With rev-vdW-DF2//r2SCAN+rVV10, we obtain for the reaction [C4H9S]* + WF6 → F* + [C4H9S]WF5* at a full inhibitor layer of butanethiol (bound by BuSH → C4H9S* + ½ H2; 6.1 per nm²) on bare (110) face of tungsten (in-plane cell area 1.48 nm²) (remark: not checked against measurements) an adsorbed-product state energy with respect to the isolated reactants of 0.46 eV and an overall energy change of reaction from isolated reactants to isolated products of 1.98 eV.